DFT results

With TASK on r²SCAN geometries, we obtain for crystalline InGaZnO4 (R3m) at a substitutional Hf doping level of 1.4×10²¹/cm³ (Ga-site fraction 11.1%) (crystal with separate Ga and Zn layers, neutral dopants in a periodic supercell, undoped r2SCAN lattice parameters, without SOC) (remark: the same calculation in HSE06 missed its lab check) a calculated energy gap change of the dopant-free host with an equal number of excess electrons in a homogeneous neutralizing background of -0.034 eV, an upward shift of the absorption onset energy (pristine host, same electron density, uniform neutralising background) of 1.243 eV, an optical effective mass of the undoped host with the same number of electrons added in a jellium background of 0.473 m₀ and an unscreened ωp of the jellium-compensated pristine host at equal electron concentration of 1.99 eV.
With r²SCAN, we obtain for As-doped Si3Ge (P-4m2, 6.25% of Ge sites substituted, 7.5×10²⁰ cm⁻³) (non-SOC calculation, ordered alloy host at its undoped r2SCAN lattice constants, periodic neutral impurity array) (remark: the same calculation in HSE06 missed its lab check) a calculated energy gap change of the dopant-free host with an equal number of excess electrons in a homogeneous neutralizing background of -0.001 eV.
Calculations on bulk ZnO (P63mc) in which fluorine occupies 6.25% of the oxygen positions (impurity density 2.6×10²¹ cm⁻³) (neutral dopants in a periodic supercell, undoped r2SCAN lattice parameters, without SOC) with HSE06 on r²SCAN geometries (remark: this method missed its lab check) yield a calculated energy gap change of the dopant-free host with an equal number of excess electrons in a homogeneous neutralizing background of -0.273 eV, an upward shift of the absorption onset energy (pristine host, same electron density, uniform neutralising background) of 1.819 eV, an optical effective mass of the undoped host with the same number of electrons added in a jellium background of 0.531 m₀ and an unscreened ωp of the jellium-compensated pristine host at equal electron concentration of 2.62 eV.
Calculations on bulk GaN (P63mc) in which oxygen occupies 6.25% of the nitrogen positions (impurity density 2.7×10²¹ cm⁻³) (neutral dopants in a periodic supercell, undoped r2SCAN lattice parameters, without SOC) with r²SCAN (remark: the same calculation in HSE06 missed its lab check) yield a calculated energy gap change of the dopant-free host with an equal number of excess electrons in a homogeneous neutralizing background of -0.053 eV, an upward shift of the absorption onset energy (pristine host, same electron density, uniform neutralising background) of 2.169 eV, an optical effective mass of the undoped host with the same number of electrons added in a jellium background of 0.637 m₀ and an unscreened ωp of the jellium-compensated pristine host at equal electron concentration of 2.44 eV.
With LAK on r²SCAN geometries, we obtain for InP (F-43m) with Se replacing 1.56% of the P atoms (3.1×10²⁰ cm⁻³) (periodically repeated neutral impurity, at the pure host's r2SCAN+rVV10 lattice constants, SOC not included) (remark: the same calculation in HSE06 missed its lab check) a calculated energy gap change of the dopant-free host with an equal number of excess electrons in a homogeneous neutralizing background of -0.003 eV.
With r²SCAN, we obtain for InGaZnO4 (R3m) with Hf on 6.25% of the Zn sites (7.7×10²⁰ cm⁻³) (crystal with Ga and Zn in separate layers, periodic array of neutral dopants, at the undoped r2SCAN lattice, no spin-orbit coupling) (remark: the same calculation in HSE06 missed its lab check) a calculated energy gap change of the dopant-free host with an equal number of excess electrons in a homogeneous neutralizing background of 0.000 eV, an upward shift of the absorption onset energy (pristine host, same electron density, uniform neutralising background) of 1.447 eV, an optical effective mass of the undoped host with the same number of electrons added in a jellium background of 0.497 m₀ and an unscreened ωp of the jellium-compensated pristine host at equal electron concentration of 2.06 eV.
With TASK on r²SCAN geometries, we obtain for As-doped 3C-SiC (F-43m) with 6.25% of the Si sites substituted (3.0×10²¹ cm⁻³) (neutral dopants in a periodic supercell, undoped r2SCAN lattice parameters, without SOC) (remark: the same calculation in HSE06 missed its lab check) a calculated energy gap change of the dopant-free host with an equal number of excess electrons in a homogeneous neutralizing background of -0.087 eV, an optical effective mass of the undoped host with the same number of electrons added in a jellium background of 0.382 m₀ and an unscreened ωp of the jellium-compensated pristine host at equal electron concentration of 3.30 eV.
With LAK on r²SCAN+rVV10 geometries, we obtain for 2H-MoSe2 (space group P63/mmc) with Ta replacing 3.12% of the Mo atoms (5.0×10²⁰ cm⁻³) (non-SOC calculation, bulk layered phase, ordered array of charge-neutral dopants, undoped lattice constants from r2SCAN+rVV10) (remark: the same calculation in HSE06 missed its lab check) a calculated hole-induced band gap change in the pristine host (jellium model, equal carrier density) of 0.002 eV.